Computed values

compound  symmetry  case  functional  remark  result
Si2H4O2SSe  Pc  P = 1 GPa  rVV10  -  V/N 13.8 Å³/atom
WTiCrC3 (tungsten titanium chromium carbide)  P-6m2  ordered P-6m2 structure with 14% unlike-atom pairs  r2SCAN meta-GGA  -  density of states within about 0.4 eV of the Fermi energy 0.464 states/eV per atom; spin polarisation near the Fermi level 18.83 %; largest on-site spin moment 0.448 μ_B; total-energy difference E − E(ordered P3m1) -0.274 meV/atom
Pt4Mn3Fe  I4/mmm  on the lattice of Ni4Mn3Fe  PBEsol+DMFT  -  maximum PM-phase persistent d-shell moment 2.912 μ_B; largest instantaneous d-shell magnetic moment 3.219 μ_B
Hf6CN2  P-31m  biaxially strained by -1.5% in the (10-10) plane  r2SCAN meta-GGA  -  V/N 15.4 Å³/atom
CaPb2Se3  I4/mmm  -  MS2  -  theoretical lowest direct band-gap energy E_dir 1.022 eV
FeCo3Ge (iron cobalt germanide)  Cmcm  -  r2SCAN+rVV10  -  V/N 11.3 Å³/atom
AgVF6 (silver vanadium fluoride)  R-3  -  r2SCAN meta-GGA  -  length of lattice vector a 5.103 Å; lattice parameter c 14.55 Å; mass density 4.140 g/cm³; mean nearest-neighbour distance 1.868 Å
Ni2Pd4Cu3Sn3  P3m1  -  r2SCAN meta-GGA  -  theoretical Eg 0.00 eV
double perovskite strontium aluminum niobate  -  -  DFT (PBEsol)  -  theoretical lowest direct band-gap energy E_dir 3.031 eV
Zr3TaNb8  R3m  -  SevenNet-0 (machine-learned potential)  -  elastic stiffness c44 23.22 GPa; Poisson's ratio (Hill) 0.416; longitudinal sound velocity vl (polycrystalline) 4.448 km s⁻¹; isotropic aggregate VS 1.689 km s⁻¹; θD from elastic constants 210.2 K
Ag2SnSSe2  Cmc2_1  shear strain of +3.38% between the [010] and [100] directions  r2SCAN meta-GGA  -  energy relative to the unstrained structure 1.048 meV/atom; shear stress τ 0.372 GPa
intermetallic ZnRh7  Fm-3m  -  DFT (PBEsol)  -  longitudinal sound velocity vl (polycrystalline) 6.138 km s⁻¹; isotropic aggregate VS 3.397 km s⁻¹; θD from elastic constants 473.6 K
Mg2ZrPbO6  R3  on the lattice of Mg2ZrSnO6  RS-DDH  -  theoretical lowest direct band-gap energy E_dir 4.372 eV
intermetallic ZrAgAl  Imma  -  AM05  -  theoretical Eg 0.00 eV
intermetallic Au4In  Imma  -  r2SCAN+rVV10  -  V/N 18.2 Å³/atom
Cr2VNb2N5  P-1  P-1 order  r2SCAN meta-GGA  -  mass density 6.957 g/cm³; mean nearest-neighbour distance 2.075 Å; length of lattice vector a 5.224 Å; b 6.047 Å; lattice parameter c 6.834 Å
Ni6IrCo  P4/mmm  -  DFT (PBEsol)  -  V/N 10.9 Å³/atom
V7Cr  I4/mmm  -  r2SCAN meta-GGA  -  theoretical Eg 0.00 eV
intermetallic Sr2AuZn  P2_1/m  biaxially strained by -1.5% in the (001) plane  DFT (PBEsol)  -  V/N 28.9 Å³/atom
intermetallic PtCu3  Pmm2  -  DFT (PBEsol)  -  longest Cu bond length in the first coordination shell 2.736 Å
SbAs3Se6  P21/m  -  PET-OMAD-S+D3(BJ) (machine-learned potential)  -  bulk elastic modulus 42 GPa
ordered Ta0.5Nb0.5Mo7  Cmmm  -  MACE-MPA-0 (machine-learned potential)  -  G_VRH 108.5 GPa; modulus of elasticity (Hill average) 291.0 GPa; Poisson's ratio (Hill) 0.341; longitudinal sound velocity vl (polycrystalline) 6.546 km s⁻¹; isotropic aggregate VS 3.216 km s⁻¹; θD from elastic constants 426.7 K
intermetallic IrMn  P4/mmm  shear strain of +1.2% between the [110] and [001] directions  r2SCAN meta-GGA  doubtful: the result may have an error that comes from the set-up or the analysis  largest on-site spin moment 3.449 μ_B
InGaMgO4  R3m  -  r2SCAN+D3(BJ)  -  theoretical Eg 2.82 eV